Calculated properties

Cd₃ZnS₄ [P4̄3m] by DFT-PBEsol (remark: doubtful) => static permittivity 9.7
BeBr2 [Ibam], +3% uniaxial strain along [001], other dimensions held by PBE+D3(BJ) => static permittivity 4.1